First-principles data

formula & symmetry & functional & aggregate compressional wave velocity V$_P$ [km/s] & isotropic aggregate V$_S$ [km/s] & θ$_D$ from the mean sound velocity [K] \\
\hline
CoNi3Fe2 & P2/m & DFT-PBEsol & 6.376 & 3.467 & 523.2 \\
LiYAuTl & F$\bar{4}$3m, No. 216 & vdW-DF & 3.235 & 1.674 & 200.5 \\
SrMgAgAl2 & Imm2 & DFT-PBEsol & 4.743 & 2.588 & 303.0 \\
SiCN$_2$ & Pmn2$_1$, No. 31 & DFT-PBEsol & 11.10 & 6.650 & 1056 \\